Calculated properties

[PET-OMat-S (machine-learned potential)] rhombohedral Mg2Zn5S5Se2 [R3m, rhombohedral] (remark: without LO-TO splitting): highest optical phonon frequency at Γ = 370 cm^-1
[MACE-MPA-0 (machine-learned potential)] rhombohedral Hf2TlN [R3m, rhombohedral] (remark: without LO-TO splitting): highest optical phonon frequency at Γ = 384 cm^-1
[SevenNet-0+D3(BJ) (machine-learned potential)] rhombohedral CdGeCl6 [R-3, rhombohedral] (remark: without LO-TO splitting): highest optical phonon frequency at Γ = 320 cm^-1
[PET-MAD-S 1.6 (machine-learned potential)] orthorhombic Cu3Ta13 [Amm2, orthorhombic] (remark: without LO-TO splitting): highest optical phonon frequency at Γ = 187 cm^-1
[PET-OMAD-S (machine-learned potential)] BeHg2SSe2 [Imm2] (remark: without LO-TO splitting): highest optical phonon frequency at Γ = 477 cm^-1
[HSE06] rhombohedral ScAuTe2 [R-3m, rhombohedral] (remark: without LO-TO splitting): highest optical phonon frequency at Γ = 209 cm^-1
[SevenNet-l3i5 (machine-learned potential)] monoclinic Ti2Ni7 [C2/m, monoclinic] (remark: without LO-TO splitting): highest optical phonon frequency at Γ = 388 cm^-1
[PBEsol] cubic TaRh3B [Pm-3m, cubic] (remark: without LO-TO splitting): highest optical phonon frequency at Γ = 618 cm^-1